Simulation summary

CaAgBi2 (P4/nmm) by r2SCAN+rVV10 -> mean Bader charge on calcium atoms 1.37 e, mean Bader charge on silver atoms -0.33 e, mean Bader charge on bismuth atoms -0.52 e
Cs4 Pu1 S8 U3 (R-3m) by r2SCAN+rVV10 -> mean Bader charge on cesium atoms 0.77 e, mean Bader charge on uranium atoms 1.95 e, mean Bader charge on plutonium atoms 1.73 e, mean Bader charge on sulfur atoms -1.33 e
Y4IrAl3 (Pmm2) by r²SCAN -> mean Bader charge on yttrium atoms 1.50 e, mean Bader charge on iridium atoms -3.08 e, mean Bader charge on aluminum atoms -0.97 e
Cd2 Cl8 Na1 Sc1 (P2/m) by r2SCAN+rVV10 -> mean Bader charge on sodium atoms 0.88 e, mean Bader charge on cadmium atoms 1.25 e, mean Bader charge on scandium atoms 2.03 e, mean Bader charge on chlorine atoms -0.68 e
Zr2Pd9Cu (P4/mmm) by r²SCAN -> mean Bader charge on zirconium atoms 1.82 e, mean Bader charge on palladium atoms -0.43 e, mean Bader charge on copper atoms 0.26 e
C2 Sc1 Y3 (C2/m) by r2SCAN+rVV10 -> mean Bader charge on yttrium atoms 1.22 e, mean Bader charge on scandium atoms 1.24 e, mean Bader charge on carbon atoms -2.41 e
I2 P1 Zr2 (P-3m1) by r2SCAN+rVV10 -> mean Bader charge on zirconium atoms 1.62 e, mean Bader charge on phosphorus atoms -1.98 e, mean Bader charge on iodine atoms -0.63 e
Ga2 Ir2 Mn1 Ni1 Ti2 (P-4m2) by r²SCAN -> mean Bader charge on titanium atoms 1.44 e, mean Bader charge on manganese atoms 0.42 e, mean Bader charge on nickel atoms -0.29 e, mean Bader charge on iridium atoms -1.69 e, mean Bader charge on gallium atoms 0.19 e
Rb2SbF5 (Cmcm) by r²SCAN -> mean Bader charge on rubidium atoms 0.91 e, mean Bader charge on antimony atoms 2.18 e, mean Bader charge on fluorine atoms -0.80 e
ordered Cs0.375Rb0.5K0.125Cl (R-3m) by r2SCAN+rVV10 -> mean Bader charge on cesium atoms 0.84 e, mean Bader charge on rubidium atoms 0.85 e, mean Bader charge on potassium atoms 0.87 e, mean Bader charge on chlorine atoms -0.85 e
Eu2TiO5 (Pnma) by r²SCAN -> mean Bader charge on europium atoms 2.10 e, mean Bader charge on titanium atoms 2.27 e, mean Bader charge on oxygen atoms -1.29 e
In1 Mn1 Pd1 Pt1 (I-4m2) by r²SCAN -> mean Bader charge on manganese atoms 0.95 e, mean Bader charge on palladium atoms -0.56 e, mean Bader charge on platinum atoms -1.14 e, mean Bader charge on indium atoms 0.75 e
Au7Ga (Fm-3m) by r²SCAN -> mean Bader charge on gold atoms -0.10 e, mean Bader charge on gallium atoms 0.69 e
Li4MnH6 (Im-3m) by r²SCAN -> mean Bader charge on lithium atoms 0.88 e, mean Bader charge on manganese atoms 0.46 e, mean Bader charge on hydrogen atoms -0.66 e
Cl4 Pb1 (C2/c) by r2SCAN+rVV10 -> mean Bader charge on lead atoms 1.69 e, mean Bader charge on chlorine atoms -0.42 e
1T-SnSeS by r2SCAN+rVV10 -> mean Bader charge on tin atoms 1.53 e, mean Bader charge on selenium atoms -0.68 e, mean Bader charge on sulfur atoms -0.84 e
Br3 Cl4 Pb2 Rb3 (Imm2) by r2SCAN+rVV10 -> mean Bader charge on rubidium atoms 0.88 e, mean Bader charge on lead atoms 1.24 e, mean Bader charge on bromine atoms -0.69 e, mean Bader charge on chlorine atoms -0.76 e
Al2 Ge4 Mo3 (C2) by r²SCAN -> mean Bader charge on molybdenum atoms -0.24 e, mean Bader charge on aluminum atoms 1.54 e, mean Bader charge on germanium atoms -0.59 e
Nb2 Ta3 Ti1 (Cmmm) by r²SCAN -> mean Bader charge on titanium atoms 0.94 e, mean Bader charge on tantalum atoms -0.30 e, mean Bader charge on niobium atoms -0.02 e
TlOBr (Pmmn) by r2SCAN+rVV10 -> mean Bader charge on thallium atoms 1.47 e, mean Bader charge on bromine atoms -0.40 e, mean Bader charge on oxygen atoms -1.07 e
Mg2Ni5GaB2 (P4/mbm) by r²SCAN -> mean Bader charge on magnesium atoms 1.62 e, mean Bader charge on nickel atoms -0.48 e, mean Bader charge on gallium atoms 0.06 e, mean Bader charge on boron atoms -0.46 e
In1 P1 (P42/mnm) by r2SCAN+rVV10 -> mean Bader charge on indium atoms 0.98 e, mean Bader charge on phosphorus atoms -0.98 e
Cu1 O4 S1 (P-42c) by r2SCAN+U -> mean Bader charge on copper atoms 1.28 e, mean Bader charge on sulfur atoms 4.05 e, mean Bader charge on oxygen atoms -1.33 e
As1 Ge1 S2 Th4 (P2/m) by r2SCAN+rVV10 -> mean Bader charge on thorium atoms 1.77 e, mean Bader charge on germanium atoms -1.94 e, mean Bader charge on arsenic atoms -1.82 e, mean Bader charge on sulfur atoms -1.66 e
Ag4 Ba1 Cu3 F12 (Im-3) by r2SCAN+U -> mean Bader charge on silver atoms 0.79 e, mean Bader charge on barium atoms 1.74 e, mean Bader charge on copper atoms 1.36 e, mean Bader charge on fluorine atoms -0.75 e
(NH4)2HPO3·H2O (P21/c) by r2SCAN+rVV10 -> mean Bader charge on nitrogen atoms -1.25 e, mean Bader charge on hydrogen atoms 0.43 e, mean Bader charge on phosphorus atoms 3.66 e, mean Bader charge on oxygen atoms -1.48 e
Au4I3Cl (Cmm2) by r2SCAN+rVV10 -> mean Bader charge on gold atoms 0.11 e, mean Bader charge on iodine atoms -0.02 e, mean Bader charge on chlorine atoms -0.38 e
C12H6F2N2O4Zn (Fdd2) by r2SCAN+rVV10 -> mean Bader charge on zinc atoms 1.34 e, mean Bader charge on carbon atoms 0.56 e, mean Bader charge on oxygen atoms -1.25 e, mean Bader charge on nitrogen atoms -1.34 e, mean Bader charge on hydrogen atoms 0.16 e, mean Bader charge on fluorine atoms -0.69 e
CsFe3(SeO3)2F6 (P-3m1) by r2SCAN+U -> mean Bader charge on cesium atoms 0.92 e, mean Bader charge on iron atoms 2.09 e, mean Bader charge on selenium atoms 2.11 e, mean Bader charge on oxygen atoms -1.14 e, mean Bader charge on fluorine atoms -0.76 e
C13H15N3O2S (P-1) by r2SCAN+rVV10 -> mean Bader charge on carbon atoms 0.19 e, mean Bader charge on hydrogen atoms 0.08 e, mean Bader charge on oxygen atoms -1.39 e, mean Bader charge on nitrogen atoms -1.35 e, mean Bader charge on sulfur atoms 3.16 e
Ag2 Cs1 Hf1 Rb1 Se4 (P2) by r2SCAN+rVV10 -> mean Bader charge on cesium atoms 0.79 e, mean Bader charge on rubidium atoms 0.83 e, mean Bader charge on silver atoms 0.19 e, mean Bader charge on hafnium atoms 1.90 e, mean Bader charge on selenium atoms -0.98 e
Al4 Pd1 Si1 (I41/amd) by r²SCAN -> mean Bader charge on palladium atoms -3.88 e, mean Bader charge on aluminum atoms 1.69 e, mean Bader charge on silicon atoms -2.89 e